First-principles data

Task: estimate the DFT-r2SCAN result for triclinic Na2Ca6Mg3MnIr4O24 (P-1, triclinic).
Answer: E_f -2.09 eV per atom

Task: estimate the r2SCAN+rVV10 result for triclinic CuSc2TeO6 (P-1, triclinic).
Answer: cell volume per atom 12.0 Å³ per atom

Task: estimate the PBEsol+DMFT at 300 K with a fixed double counting, paramagnetic result for rhombohedral Ti2Mn3Si (R-3m, rhombohedral) (double counting: fixed, bands: pbesol, kelvin: 300).
Answer: band gap of the paramagnetic state from DMFT 0.0 eV, effective mass enhancement from dynamical mean-field theory 1.89, DMFT Sommerfeld coefficient per mole of formula units 28.1 mJ/(mol K²), largest screened local moment along one axis from paramagnetic DMFT 0.51 Bohr magnetons and largest instantaneous local magnetic moment along one axis from DMFT 2.16 Bohr magnetons

Task: estimate the DFT-r2SCAN result for hexagonal Mg3B6C8 (P6_3, hexagonal).
Answer: ρ 2.36 g/cm^3, ΔE vs. competing phases 44 meV atom⁻¹ and cohesive energy per atom 6.23 eV per atom

Q: What does DFT-r2SCAN give for tetragonal MnGe2(112) (I4/mcm, tetragonal)?
A: The work function is 4.28 eV.

Task: estimate the r2SCANh result for Lu2MgHfO6 (P21/c).
Answer: computed bandgap 6.56 eV

Q: What does DFT-HSE06 give for tetragonal Sr3Fe2O5F2 (I4/mmm, tetragonal)?
A: The site magnetic moment (max.) is 3.82 Bohr magnetons, the magnetization is 0.00 T and the energy of the lowest non-ferromagnetic order relative to the ferromagnetic state is -290 meV per magnetic atom.

Q: What does r2SCAN+rVV10 give for monoclinic Sn2RuSe6 (C2/m, monoclinic)?
A: The cell volume per atom is 23.5 Å³ per atom.

Q: What does DFT-r2SCAN give for orthorhombic Al5O3N3 (Pmm2, orthorhombic)?
A: The shear modulus μ is 71 GPa and the elastic modulus (E) is 180 GPa.

Q: What does r2SCAN+rVV10 give for triclinic SnSe7 (P1, triclinic)?
A: The E_f is -0.14 eV per atom.

Task: estimate the DFT-r2SCAN result for hexagonal Mg19SbC2ON7S2(0001) (P6_3/mmc, hexagonal) (remark: may be polar).
Answer: γ_surf 1.14 J/m^2

Q: What does DFT-r2SCAN give for TaNb3Mn8Sn4 (Pm-3m)?
A: The site magnetic moment (max.) is 3.46 Bohr magnetons, the magnetization is 0.96 T, the magnitude of the spin polarisation P at the Fermi energy is 34 % and the energy of the lowest non-ferromagnetic order relative to the ferromagnetic state is 175 meV per magnetic atom.

Q: What does DFT-r2SCAN give for Nd2Tb4O8(O2) (P2/m)?
A: The cell volume per atom is 14.1 Å³ per atom.

Task: estimate the DFT-r2SCAN result for trigonal LiMnSe2 (P-31m, trigonal).
Answer: ρ 5.00 g/cm^3, ΔE vs. competing phases 47 meV atom⁻¹, cohesive energy per atom 3.45 eV per atom and DOS at the Fermi level 0.27 per eV per atom

Experiment gives CrTe (P63/mmc) an ordered moment of 2.45 μB (NiAs type, for Cr) and a saturation magnetisation of 0.302 T (298 K).
Task: estimate the r2SCAN+rVV10 result for NiAs-type CrTe.
Answer: site magnetic moment (max.) 3.84 Bohr magnetons, magnetization 1.00 T, magnitude of the spin polarisation P at the Fermi energy 100 % and energy of the lowest non-ferromagnetic order relative to the ferromagnetic state 83.3 meV per magnetic atom

Q: What does DFT-PBEsol give for La2PdGe2 (I41md)?
A: The cell volume per atom is 23.8 Å³ per atom.